Measurements on VB2 (P6/mmm) find a density of 5.1 g/cm³ (AlB2 type, X-ray density). PBEsol gives hexagonal VB2 a density of 5.204 g/cm³, a mean distance to the nearest neighbour of 1.911 Å and a mean distance from V to its 12 nearest neighbours of 2.285 Å. When YCl3 (C2/m) is measured, the density is 2.67 g/cm³. PBE predicts that hexagonal YCl3 (P63/m, hexagonal) has a density of 2.599 g/cm³, a mean distance to the nearest neighbour of 2.681 Å, a lattice constant a of 8.884 Å, a lattice constant c of 3.651 Å and a mean distance from Y to its 9 nearest neighbours of 3.023 Å. PBEsol predicts that Pd2TeS3 (Pc) has a density of 6.173 g/cm³, a mean distance to the nearest neighbour of 2.271 Å, a lattice constant a of 7.116 Å, a lattice constant b of 5.685 Å, a lattice constant c of 5.808 Å and a β of the conventional cell of 91.31 °. PBE gives triclinic ordered Ta0.5Nb0.5SbO5 (P1, triclinic) a density of 6.563 g/cm³, a mean distance to the nearest neighbour of 1.935 Å, a lattice constant a of 4.881 Å, a lattice constant b of 5.511 Å, a lattice constant c of 6.979 Å and a mean distance from Nb to its 6 nearest neighbours of 2.027 Å. PBEsol gives orthorhombic YTaMo2W2 (Imm2, orthorhombic) a density of 12.75 g/cm³, a mean distance to the nearest neighbour of 2.819 Å, a lattice constant a of 5.323 Å, a lattice constant b of 5.370 Å, a lattice constant c of 7.559 Å and a mean distance from W to its 6 nearest neighbours of 2.677 Å. r²SCAN gives Si5C7 (P1) a density of 3.348 g/cm³, a mean distance to the nearest neighbour of 1.733 Å, a lattice constant a of 4.602 Å, a lattice constant b of 4.668 Å, a lattice constant c of 5.183 Å and a mean distance from Si to its 4 nearest neighbours of 2.012 Å. PBEsol predicts that monoclinic ordered Mg0.25Cd0.75Se0.5Te0.125S0.375 (Cm, monoclinic) has a density of 4.881 g/cm³, a mean distance to the nearest neighbour of 2.553 Å, a lattice constant a of 13.81 Å, a lattice constant b of 8.471 Å, a lattice constant c of 10.07 Å and a β of the conventional cell of 133.1 °. PBEsol gives orthorhombic ordered Cd0.25Mg0.25Zn0.5O (Amm2, orthorhombic) a density of 5.110 g/cm³, a mean distance to the nearest neighbour of 1.989 Å, a lattice constant a of 3.319 Å, a lattice constant b of 7.854 Å, a lattice constant c of 8.265 Å and a mean distance from Zn to its 4 nearest neighbours of 1.984 Å.